reaction AlH3(N(CH3)3)* → AlH2(N(CH3)3)* + H* on Mo(110) precovered with 3.6 N(CH3)2 per nm², surface cell area 1.12 nm²
functional: harmonic transition-state theory on RPBE//rev-vdW-DF2
remark: the layer rearranges into a higher form than its reference, and a lower one may exist; may be too fast, as any rise to the separated fragments isn't counted
log10(reaction probability per collision from the gas) at 300 °C, site blocking by the layer ignored: -1.0

elementary step RuCl2(CO)3(ads) → RuCl(CO)3(ads) + Cl(ads) on CsCl-structured RuSi(110) terminated by both Ru and Si, at Ru precoverage of 16.5 nm⁻², surface cell area 0.97 nm²
functional: harmonic transition-state theory on optB88-vdW//rev-vdW-DF2
remark: the same calculation in rev-vdW-DF2 missed its lab check on clean surfaces' barriers; the program warned about an electronic state; no saddle, as the path falls straight to the products; may be too fast, as any rise to the separated fragments isn't counted; further bonds break past the saddle
log10 of the probability of reaction per surface impingement from the gas at 300 °C: 0.0

Al(CH3)3* → Al(CH3)2* + CH3* on F-precovered, Al-terminated RuAl(100) (14.9 F/nm²), surface cell area 1.07 nm²
functional: harmonic transition-state theory on r2SCAN+rVV10//rev-vdW-DF2
remark: the same calculation in rev-vdW-DF2 missed its lab check on clean surfaces' barriers; the surface itself rearranges; any barrier to entering the layer is left out
log10(reaction probability per collision from the gas) at 300 °C, site blocking by the layer ignored: -3.5

reaction Ni(CH2CHCH2)(Cp)* → Ni(CH2CHCH2)* + (Cp)* on Ni-terminated δ-Ni2Si(100) (axes b < a < c) precovered with 7.6 H per nm², surface cell area 1.05 nm²
functional: harmonic transition-state theory on optB88-vdW//rev-vdW-DF2
remark: the same calculation in rev-vdW-DF2 missed its lab check on clean surfaces' barriers; the layer rearranges into a higher form than its reference, and a lower one may exist; may be too fast, as any rise to the separated fragments isn't counted
log10(reaction probability per collision from the gas) at 300 °C, site blocking by the layer ignored: 0.0

cleavage of HCOOH* into CHOH* and O* on the (0001) face of ruthenium predosed with 3.1 Me-amd per square nanometre, 1.59 nm² cell, Me-amd: N,N'-dimethylacetamidinate
functional: harmonic transition-state theory on RPBE//rev-vdW-DF2
log10(reaction probability per collision from the gas) at 300 °C, site blocking by the layer ignored: -20.9

reaction Rh(CH2CHCH2)(CO)2* → Rh(CO)2* + CH2CHCH2* on Si-terminated MnP-type RhSi(011) (axes b < a < c) precovered with 7.6 I per nm², surface cell area 1.58 nm²
functional: harmonic transition-state theory on rev-vdW-DF2
remark: this method missed its lab check on clean surfaces' barriers; the surface itself rearranges; the layer rearranges into a higher form than its reference, and a lower one may exist; only an estimate, as no saddle converged; may be too fast, as any rise to the separated fragments isn't counted
log10(reaction probability per collision from the gas) at 300 °C, site blocking by the layer ignored: -23.1

reaction AlH(CH3)2* → Al(CH3)2* + H* on Al-terminated γ-TiAl(110) precovered with 8.8 Cl per nm², surface cell area 1.37 nm²
functional: harmonic transition-state theory on r2SCAN+rVV10//rev-vdW-DF2
remark: the same calculation in rev-vdW-DF2 missed its lab check on clean surfaces' barriers; the layer has a lower arrangement that the search missed; the surface itself rearranges; counts from the reactant's rearranged layer; the top may be too high, as its layer is in a higher form than the reactant's; the search may have missed a lower arrangement of the layer; may include a further rebuilding of the surface; the layer is metastable; any barrier to entering the layer is left out; the slab's lower magnetic state isn't used
log10(reaction probability per collision from the gas) at 300 °C, site blocking by the layer ignored: 0.0

the reaction HCOOH* → COOH* + H* on Ir(211) precovered with 1.6 (MeCp) per nm², 1.82 nm² cell
functional: harmonic transition-state theory on rev-vdW-DF2
remark: this method missed its lab check on clean surfaces' barriers; any barrier to entering the layer is left out
log10(reaction probability per collision from the gas) at 300 °C, site blocking by the layer ignored: 0.0